crystal & symmetry & case & method & remark & result \\
\hline
SrMn2F6 & P-31m & neutral vacant F site (Va_F), 27-atom simulation cell & RS-DDH & - & calculated max. energy gap near EF 3.432 eV; calculated occupied-unoccupied gap 3.432 eV; net spin magnetization integrated over the cell 29 Bohr magnetons; highest spin moment of any atom 4.484 Bohr magnetons \\
SrMo6Se8 & R-3 & P substituting for Se (3-fold site), 1 in 16 & HSE12s & - & D(E) averaged from about 0.4 eV below to about 0.4 eV above EF 0.293 states/eV per atom \\
Pt2S3Se & - & Te-on-S substitution (Te_S) (site 1 of 3) in a sheet, Te doping level: 16.7% & PBEsol & doubtful & electron affinity 4.24 eV \\
Ta8Mo & I4/mmm & (1 0 1)-oriented surface, film thickness 12.3 Å & HSE06 & doubtful & D(E) averaged from about 0.2 eV below to about 0.2 eV above EF 0.774 states/eV per atom \\
MnIr3 & I4/mmm & neutral vacant Ir site (Va_Ir) (site 2 of 2), 32-atom simulation cell & PBEsol & - & D(E) averaged from about 0.4 eV below to about 0.4 eV above EF 0.923 states/eV per atom; net spin magnetization integrated over the cell 0.000 Bohr magnetons; highest spin moment of any atom 2.693 Bohr magnetons \\
VSnS4 & Pmn2_1 & 2D sheet, number of layers: 1 & rVV10 & - & ΔHf -0.56 eV/atom \\
Fe2CoPt3 & - & (010) slab, ~11 Å thick ({110} of the parent tetragonal lattice) & PBEsol & - & magnetization M 1.50 μB/atom \\
Hg4S2SeTe & Pmm2 & neutral native S interstitial (S_i), 32 atoms per supercell, pure elements as reference & PBEsol & - & E_f 0.67 eV \\
GaB2As2Sb & Imm2 & (100) surface, 3.5 Å film & r2SCAN+SOC & doubtful: it includes the strain energy of another functional's geometry & surface energy per unit area 0.58 J/m^2 \\
GaO (gallium monoxide) & Immm & (0 1 0)-oriented surface, film thickness 7.9 Å & HSE06 & - & electron affinity 2.66 eV \\
Mg2Au & Pnma & neutral native Mg interstitial (Mg_i), 24-atom simulation cell & HSE06 & - & D(E) averaged from about 0.4 eV below to about 0.4 eV above EF 0.267 states/eV per atom \\
V3CrRu4 & Im-3m & - & PBEsol & - & magnetization M 0.43 μB/atom \\
Mg2ScPd & Cmcm & Ta-on-Sc substitution (Ta_Sc), 1/6 substitution & r2SCAN & - & substitutional energy 2.25 eV \\
YNbIr2Sb2 & Pmn2_1 & - & PET-MAD-S 1.6+D3(BJ) (machine-learned potential) & - & G_Hill 57.41 GPa; E_VRH 150.1 GPa; Poisson's ratio (Voigt–Reuss–Hill average) 0.307; polycrystalline longitudinal sound velocity 4.432 km/s; aggregate shear-wave velocity VS 2.339 km/s; θD^el 280.6 K \\
TiTaCo3Cu & R3m & neutral Ti-on-Ta antisite (Ti_Ta), 24-atom simulation cell & AM05 & - & D(E) averaged from about 0.4 eV below to about 0.4 eV above EF 1.361 states/eV per atom \\
ZrTiSe4 & P2/m & W substituting for Ti, 1 in 4 & rVV10 & - & substitutional energy 3.01 eV \\